formula, symmetry, theory, remark, magnetization M [Bohr magnetons per atom]
Al2TiHf, I4/mmm, r2SCAN, -, 0.00
Na2MgPd2, I4/mmm, r2SCAN, -, 0.00
Al3GaO6, Pc, HSE06, -, 0.00
Zn3SbTe2, Imm2, r²SCAN+rVV10, -, 0.00
Ti3WO6(PO4)2, P1, r2SCAN, -, 0.00
Ti2Sc2LiN5, P-1, HSE06, -, 0.00
Hg5Cd31Te28Se8, P-4m2, r²SCAN+rVV10, -, 0.00
orthorhombic beryllium silicon nitride, -, HSE06, -, 0.00
Al2Pt3Th, P6/mmm, r2SCAN, -, 0.00
C5A3 (C5A3), -, r2SCAN, -, 0.00
GeIr2O6, Pmma, r2SCAN, -, 0.00
Sc6AsS3, P2_1/m, r2SCAN, -, 0.00
stannite-type ZnAg2GeSe4, -, HSE06, -, 0.00
WO5PF, P-1, HSE06+D3, -, 0.00
Ba3Ge2H2O6, R-3m, r²SCAN+rVV10, -, 0.00
TaPaBaO6, Pna2_1, r2SCAN, -, 0.00
NbThC2, R-3m, r2SCAN, -, 0.00
PdRhBa2, P-3m1, r2SCAN, -, 0.00
Ga2In3Rh4Li, Cmmm, r2SCAN, -, 0.00
Ga4AlN5, I-4m2, r2SCAN, -, 0.00
In31CuP31I, R3m, PBEsol, -, 0.00
ZrSiSb, I4/mmm, r2SCAN, -, 0.00
TiTaAuN, P63mc, r2SCAN, -, 0.00
Ba3Ir2O7, I4/mmm, r2SCAN, -, 0.00
orthorhombic gadolinium orthoaluminate, -, r2SCAN, -, 0.00
W2Ta14CsSi16N40, C2, r2SCAN, the magnetic order is undecided, 0.03
In2CdSiP4, I-42m, HSE06, -, 0.00
WCu3O6, Pa-3, r2SCAN, -, 0.00
ZnCa2As2, Cmc2_1, r²SCAN+rVV10, -, 0.00
Al4In8SbAs11, Pm, r²SCAN+rVV10, -, 0.00
Be2SiCN4, Pc, HSE06, -, 0.00
Ni5KGe3, P4/mmm, r2SCAN, -, 0.00